Computed values

At the DFT-PBEsol level, rhombohedral HgILiSe [#160] shows a K_0 of 30 GPa. According to MACE-MPA-0 (machine-learned potential), trigonal BiCs3O9Ta2 [#164] has a K_0 of 53 GPa. At the SevenNet-0 (machine-learned potential) level, tetragonal CuIn2SnSr [#107] shows a K_0 of 42 GPa. According to DFT-PBEsol, rhombohedral GaHf2N [#166] has a K_0 of 167 GPa. According to PET-OMAD-S (machine-learned potential), TaVSn2 [I4mm] has a K_0 of 97 GPa. According to DFT-PBEsol, tetragonal CaPt2ScTi [#119] has a K_0 of 108 GPa. At the PET-OMat-S (machine-learned potential) level, tetragonal Ba2F2FeO2 [#139] shows a K_0 of 71 GPa. At the MACE-MPA-0+D3(BJ) (machine-learned potential) level, monoclinic AgAl2IS3 [#8] shows a K_0 of 45 GPa. According to SOGGA, trigonal CaSe3Sr2 [#164] has a K_0 of 48 GPa. At the PET-MAD-S 1.6 (machine-learned potential) level, orthorhombic AlGaPo4Sr [#23] shows a K_0 of 25 GPa. At the SevenNet-l3i5 (machine-learned potential) level, tetragonal HfPt2Sr [#123] shows a K_0 of 104 GPa. According to DFT (LDA), BaHfV2O8 [P-3m1] has a K_0 of 79 GPa.